{"formula": "amorphous indium-gallium oxide (1:5 In:Ga)", "case": "H on metal at interstitial H (charge -1)", "xc": "r2SCAN", "remark": "such values missed their lab check, which had only other elements; a learned potential made the glass; some sites include a lasting rearrangement of the glass; most sites probably have a lower form", "²H nuclear quadrupole coupling constant C_Q (mean absolute value, 8 sites) [MHz]": 0.062, "smallest absolute ²H quadrupole coupling constant C_Q among 8 sites [MHz]": 0.041, "maximum magnitude of the ²H quadrupolar coupling constant C_Q over 8 sites [MHz]": 0.085, "variability (1 SD) in the magnitude of the ²H QCC (C_Q) across 8 sites [MHz]": 0.016}